Calculated properties

formula & space group & system & method & result \\
\hline
LaYGa2O6 & Pmn21 & - & DFT (r2SCAN) & calculated density 6.72 g/cm3; energy above the convex hull of competing phases 37 meV/atom; cohesive energy per atom 6.04 eV atom⁻¹ \\
PtMgLa$_{2}$Se$_{5}$ & Pnma, no. 62 & - & r²SCAN+rVV10 & magnetic moment per atom 0.00 μB/atom \\
ThNI & P4/nmm, no. 129 & gap: G0W0, wavelength: 589, thickness: 500 & r²SCAN with independent particles and G0W0's gap, at 589 nm & n at 589 nm (for ħω < direct E$_{g}$) 2.38; refractive-index anisotropy Δn at 589 nm (when below the direct energy gap) 0.105 \\
Zn$_{3}$O & P3, no. 143 & - & DFT (r2SCAN) & calculated density 6.70 g/cm3; energy above the convex hull of competing phases 51 meV/atom; cohesive energy per atom 2.58 eV atom⁻¹; total DOS at the Fermi energy 0.14 per eV per atom \\
AgGeBr$_{3}$ & P1, no. 1 & - & hybrid DFT (HSE06) & calculated smallest valence-to-conduction band separation at the same k-point 3.06 eV \\
In$_{5}$Rh$_{2}$Co$_{8}$Hf$_{5}$ & I4/m, no. 87 & - & DFT (r2SCAN) & calculated band-gap energy 0.00 eV \\
Cs2ZnSiS4 & C2 & - & DFT (r2SCAN) & bulk modulus B$_{0}$ 17 GPa \\
CuNiV$_{2}$ & Pm, no. 6 & - & DFT (r2SCAN) & V/N 12.1 A^3/atom \\
Fe$_{2}$Cu$_{3}$O$_{6}$ & Im-3m, no. 229 & - & r²SCAN+U & formation enthalpy -1.10 eV atom⁻¹ \\
V4N3 & Pbam & - & DFT (r2SCAN) & magnetic moment per atom 0.00 μB/atom \\
NiLu$_{2}$O$_{4}$ & Cccm, no. 66 & - & r²SCAN+U & maximum local magnetic moment 1.70 μ_B; magnetization 0.00 T; ferromagnetic stabilization energy relative to the lowest competing magnetic order -54 meV per magnetic atom \\
Ga$_{3}$ZnAu$_{2}$ & P4/nmm, no. 129 & (201)-oriented surface & DFT (r2SCAN) & surface energy σ 0.80 J m-2 \\